Calculated properties

Nb2WCN2 in Amm2, +3% shear strain between [010] and [001] / r2SCAN meta-GGA / lowest optical phonon at the zone centre (negative if imaginary): 158.3 cm⁻¹
In7As6Sb in R3m / PET-OMAD-S+D3(BJ) (machine-learned potential) / lowest optical phonon at the zone centre (negative if imaginary): 21.57 cm⁻¹ / mean lattice thermal conductivity at 300 K: 7.631 W/(m K) / lattice thermal conductivity across the c axis at 300 K: 8.157 W/(m K) / lattice thermal conductivity along the c axis at 300 K: 6.578 W/(m K) / mean lattice thermal conductivity at 300 K with a single isotope of each element: 7.643 W/(m K)
trigonal SrCoO<sub>6</sub>Cl in #149 / GGA-PBEsol / lowest optical phonon at the zone centre (negative if imaginary): 125.4 cm⁻¹
Bi3AsTe6 in R3m / r2SCAN+D3(BJ) / lowest optical phonon at the zone centre (negative if imaginary): 12.40 cm⁻¹